Simulation summary

crystal; case; functional; remark; result
amorphous HfO2 surface bearing 6.7 OH groups per nm²; "reaction [C8H17O3P]H* + HfCp(NMe2)3 → [C8H17O3P]Hf(C5H5)(NMe2)2* + HNMe2 (HfCp(NMe2)3 = (cyclopentadienyl)tris(dimethylamido)hafnium) at a full inhibitor layer of octylphosphonic acid (bound by OctPO3H2 + OH* → PC8H17O3* + H* + H2O; 5.0 per nm²), less one molecule per cell,, 10 Pa gas pressure, 1.19 nm² cell"; transition-state theory on optB88-vdW//r2SCAN+rVV10; "not checked against measurements; from a constrained structure, not a true saddle; one patch of a glass that a learned potential made; the reference layer relaxed to a lower form; with estimated vibrations"; "Arrhenius activation energy of the reaction from the adsorbed state (250 °C) 5.13 eV; log10 of the rate constant of the reaction from the adsorbed state in s⁻¹ (250 °C) -41.3; log10 of the reaction probability per collision (250 °C) -50.9"
amorphous SiO2 surface bearing 4.1 OH groups per nm²; "reaction O-H* + Ru(EtCp)2 → O-Ru(EtCp)* + EtCpH (Ru(EtCp)2 = bis(ethylcyclopentadienyl)ruthenium) at a full inhibitor layer of (dimethylamino)dimethyl(3,3,3-trifluoropropyl)silane (bound by SiMe2(C2H4CF3)(NMe2) + H* → SiC5H10F3* + C2H7N; 2.1 per nm²), 10 Pa gas pressure, 1.45 nm² cell"; transition-state theory on HSE06-D3(BJ)//r2SCAN+rVV10; "not checked against measurements; an unconfirmed saddle; one patch of a glass that a learned potential made; the slab has a lower form; with estimated vibrations"; "Arrhenius activation energy of the reaction from the adsorbed state (250 °C) 3.17 eV; log10 of the rate constant of the reaction from the adsorbed state in s⁻¹ (250 °C) -19.4; log10 of the reverse rate constant in s⁻¹ (250 °C) 5.7; log10 of the reaction probability per collision (250 °C) -31.7"
TiN(111), with a full layer of F in the places of the next N; reaction F* + HfCp(NMe2)3 → NMe2* + Hf(C5H5)F(NMe2)2 (HfCp(NMe2)3 = (cyclopentadienyl)tris(dimethylamido)hafnium), 0.93 nm² cell, gas at 10 Pa; transition-state theory on rev-vdW-DF2//r2SCAN+rVV10; "this method missed its lab check on sticking probabilities; a lower path may exist; a structure isn't fully relaxed; crowded by its periodic images"; "Arrhenius activation energy of the reaction from the adsorbed state (250 °C) 2.65 eV; log10 of the rate constant of the reaction from the adsorbed state in s⁻¹ (250 °C) -16.3; log10 of the reverse rate constant in s⁻¹ (250 °C) -9.4; log10 of the reaction probability per collision (250 °C) -30.5"
bare Cu(111); "reaction [C2H3O2]* + HfCpCl3 → Cl* + [C2H3O2]Hf(C5H5)Cl2* (HfCpCl3 = trichloro(cyclopentadienyl)hafnium) at a full inhibitor layer of acetic acid (bound by AcOH → C2H3O2* + ½ H2; 6.7 per nm²), 1.48 nm² cell, gas at 10 Pa"; transition-state theory on optB88-vdW//r2SCAN+rVV10; "not checked against measurements; with estimated vibrations"; "Arrhenius activation energy of the reaction from the adsorbed state (250 °C) 1.01 eV; log10 of the rate constant of the reaction from the adsorbed state in s⁻¹ (250 °C) 3.0; log10 of the reverse rate constant in s⁻¹ (250 °C) -0.6; log10 of the forward rate per site in s⁻¹, ignoring the reverse reaction (250 °C) -6.5"